Mo2Ti (P6_3/mmc, hexagonal) | DFT (PBEsol) | V/N 16.4 Å3/atom
Pb3Cd2S3Se2 (R-3m, rhombohedral), in the unit cell of Mg2Pb3S3Se2 | DFT (PBEsol) | absorption edge at α = 10 μm⁻¹ 1.610 eV | power reflection coefficient at 589 nm 49.11 % | refractive index at 589 nm 5.012 | imaginary part of the refractive index at 589 nm 1.803 | refractive index at 193 nm 1.167 | imaginary part of the refractive index at 193 nm 1.688
AuAgNi6 (P4/mmm, tetragonal), moments aligned ferromagnetically | hybrid DFT (HSE06) (remark: doubtful: the cell isn't fully relaxed) | net magnetization 0.66 μB/atom
RuHfSi (P-62m, hexagonal) | mBEEF | DOS within ~0.2 eV of E_F 0.401 states/eV per atom
AgTlCoCl4 (I-4), spins up-up-down | DFT (PBEsol) | largest on-site spin moment 2.374 μ_B | energy relative to the state initialized with parallel spins 2.380 meV per Co atom
Al2Mg3P4 (C2/c, monoclinic) | AM05 | effective mass of electrons 0.32 m0
SrNiMnGe2 (I-4m2) | SCAN | DOS within ~0.2 eV of E_F 0.438 states/eV per atom | near-E_F spin polarization 31.99 % | largest on-site spin moment 3.369 μ_B
SnAlCuSc (Pmmm, orthorhombic) | DFT (PBEsol) | lowest zone-center optical phonon frequency (negative if imaginary) 62.02 cm-1
Ag2Co8Ni (C2/m) | DFT (r2SCAN) | net magnetization 1.44 μB/atom
Sn3Pd2Ni6Sb (Pmm2, orthorhombic), uniaxial strain ∥ [001]: +1%, transverse dimensions constant | rMS-RPBEl | DOS within ~0.4 eV of E_F 0.660 states/eV per atom
Tl2TeCl4Br2 (I4/mmm, tetragonal) | DFT (r2SCAN) | m_h* (harmonic average over directions) 1.799 m0
La2S2HF (P-6m2, hexagonal), in the unit cell of La2Se2HF | DFT-LDA | calculated bandgap energy 1.93 eV